Simulation summary

Pt-Ag compound Pt5Ag3 (Cm), neutral vacancy on the Pt sublattice (V_Pt) (site 3 of 3), 32 atoms/cell
functional: r²SCAN
density of states N(E) averaged over approximately EF ± 0.4 eV: 0.699 states/eV per atom

Pd-Cu-In compound PdCu2In (P4/mmm), substitutional Co on the Cu site (Co_Cu), 1 in every 16 substituted
functional: GAM
density of states N(E) averaged over approximately EF ± 0.4 eV: 0.432 states/eV per atom
DOS spin polarization near EF: -15.80 %
net spin magnetic moment per cell: 1.289 μB
maximum local spin moment: 1.653 μB

Y-Sc-Pt compound YScPt2 (P21/m), substitutional Pd on the Pt site (Pd_Pt) (10-fold site), 1 in every 16 substituted
functional: r²SCAN
density of states N(E) averaged over approximately EF ± 0.4 eV: 0.511 states/eV per atom

Ti-Ta-Pt-Al compound TiTaPt2Al4 (Pmm2)
functional: r²SCAN
density of states N(E) averaged over approximately EF ± 0.4 eV: 0.625 states/eV per atom